{"compound": "Fe2Pd8Ag", "space_group": "C2/m", "system": "(100) surface, 6.6 Å film", "method": "HSE06 hybrid DFT", "remark": "doubtful: it includes the strain energy of another functional's geometry", "specific surface energy [J/m2]": 1.70}
{"compound": "Ti2Se3 (titanium selenide)", "space_group": "No. 167", "system": "(10-11) slab, 7.8 Å thick film", "method": "HSEsol", "remark": "doubtful: it includes the strain energy of another functional's geometry", "specific surface energy [J/m2]": 1.06}
{"compound": "CoSn4 intermetallic", "space_group": "No. 125", "system": "(1 0 0) slab, 6.2 Å thick film", "method": "r2SCAN+rVV10", "remark": "doubtful: it includes the strain energy of another functional's geometry", "specific surface energy [J/m2]": 0.53}
{"compound": "RbLiZnO2 (rubidium lithium zinc oxide)", "space_group": "No. 119", "system": "(1 0 0) slab, 3.5 Å thick film", "method": "HSE06 hybrid DFT", "specific surface energy [J/m2]": 0.48}
{"compound": "RhPt2Cu8 intermetallic", "space_group": "No. 12", "system": "(1 0 0) slab, 12.7 Å thick film", "method": "HSE06 hybrid DFT", "remark": "doubtful: it includes the strain energy of another functional's geometry", "specific surface energy [J/m2]": 1.92}
{"compound": "orthorhombic Cr2B(0 1 0)", "system": "5.5 Å thick film", "method": "DFT-LDA", "remark": "doubtful: it includes the strain energy of another functional's geometry", "specific surface energy [J/m2]": 4.13}
{"compound": "Pb4SnSSe4(0 1 0)", "space_group": "No. 12", "system": "8.5 Å thick film", "method": "optB88-vdW", "remark": "doubtful: it includes the strain energy of another functional's geometry", "specific surface energy [J/m2]": 0.48}
{"compound": "Sr2Pd intermetallic", "space_group": "No. 62", "system": "(0 0 1) slab, 4.8 Å thick film", "method": "PET-MAD-S 1.6 (machine-learned potential)", "specific surface energy [J/m2]": 0.30}
{"compound": "RbAgH2Br4(0 1 0)", "space_group": "No. 23", "system": "12.1 Å thick film", "method": "PET-MAD-S 1.6+D3(BJ) (machine-learned potential)", "specific surface energy [J/m2]": 0.15}
{"compound": "NaPSe3(0 1 0)", "space_group": "No. 12", "system": "15.3 Å thick film", "method": "optB88-vdW", "remark": "doubtful: it includes the strain energy of another functional's geometry", "specific surface energy [J/m2]": 0.31}
{"compound": "Mn3Ga2Al intermetallic", "space_group": "No. 65", "system": "(1 0 0) slab, 5.7 Å thick film", "method": "DFT (PBEsol)", "specific surface energy [J/m2]": 1.93}
{"compound": "Mg3VRh4 intermetallic", "space_group": "No. 123", "system": "(1 1 0) slab, 8.6 Å thick film", "method": "r2SCAN meta-GGA", "specific surface energy [J/m2]": 1.80}